Simulation summary

Compound; Space group; Theory; Result
Cu3Au-type PbPt3; -; DFT (r2SCAN); "D_calc 19.19 g/cm^3; E_coh 5.08 eV/atom; DOS at E_F 0.291 per eV per atom"
monoclinic CrTiO5P; C2/c; DFT (r2SCAN); "D_calc 3.86 g/cm^3; decomposition energy ΔE_d (compound minus competing phases) 114 meV per atom; E_coh 5.76 eV/atom"
orthorhombic Tl2Co3S4 (thallium cobalt sulfide); Ibam; r2SCAN+rVV10; "D_calc 6.29 g/cm^3; decomposition energy ΔE_d (compound minus competing phases) 39 meV per atom; E_coh 3.98 eV/atom"
orthorhombic LuOHF2; Pnma; DFT (PBE); "D_calc 7.06 g/cm^3; decomposition energy ΔE_d (compound minus competing phases) 103 meV per atom; E_coh 5.34 eV/atom"
NbVP2S6; C2; DFT (r2SCAN); "D_calc 3.20 g/cm^3; decomposition energy ΔE_d (compound minus competing phases) 118 meV per atom; E_coh 4.25 eV/atom"
monoclinic TiTe2O6; P21; DFT (r2SCAN); "D_calc 5.03 g/cm^3; decomposition energy ΔE_d (compound minus competing phases) 19 meV per atom; E_coh 4.73 eV/atom"
HfNbOs2; Fm-3m; DFT (r2SCAN); "D_calc 16.42 g/cm^3; E_coh 7.70 eV/atom; DOS at E_F 0.72 per eV per atom"
monoclinic TlBS3; P21/c; r2SCAN+rVV10; "D_calc 4.90 g/cm^3; decomposition energy ΔE_d (compound minus competing phases) 3 meV per atom; E_coh 4.03 eV/atom"